Computed values

WC gives substitutional In on the Ge site in post-perovskite magnesium metagermanate (No. 63) (16.7% In substitution) a total magnetic moment per cell of 1 μ_B and a maximum site-projected spin moment of 0.159 μ_B.

r2SCAN+rVV10 predicts that substitutional Zn on the Ga site (6-fold site) in a sheet of gallium(III) sulfide (site fraction 1/16) (remark: doubtful) has a total magnetic moment per cell of 0.333 μ_B and a maximum site-projected spin moment of 0.054 μ_B.

PBE0-1/3 gives Ga substituting for Zn (4-fold site) in Zn2TiO4 (Imma) (1 in 8) (remark: doubtful) a total magnetic moment per cell of 0.500 μ_B and a maximum site-projected spin moment of 0.122 μ_B.

r2SCAN meta-GGA predicts that a neutral Zn vacancy (site 1 of 6) in ZnO (P3m1) (36-atom cell) (remark: doubtful: the moment doesn't fit the electron count, so bands are partly filled on this k-mesh) has a total magnetic moment per cell of 1.456 μ_B and a maximum site-projected spin moment of 0.342 μ_B.

HISS predicts that a neutral Se vacancy in monoclinic CuMnSeTe (No. 8) (32 atoms per supercell) has a total magnetic moment per cell of 1.619 μ_B and a maximum site-projected spin moment of 4.603 μ_B.

DFT (PBEsol) predicts that substitutional vanadium on the Si site in cubic titanium orthosilicate (No. 216) (site fraction 1/4) has a total magnetic moment per cell of 0.999 μ_B and a maximum site-projected spin moment of 0.708 μ_B.

DFT-LDA predicts that substitutional Sc on the Ni site in O1-nickel dioxide (site fraction 1/9) (remark: doubtful) has a total magnetic moment per cell of 0.001 μ_B and a maximum site-projected spin moment of 0.000 μ_B.

DFT (PBEsol) predicts that a neutral Zn vacancy (site 3 of 4) in monoclinic Mg$_4$Zn$_4$S$_7$Se (No. 6) (32 atoms per supercell) (remark: doubtful: the moment doesn't fit the electron count, so bands are partly filled on this k-mesh) has a total magnetic moment per cell of 1.779 μ_B and a maximum site-projected spin moment of 0.272 μ_B.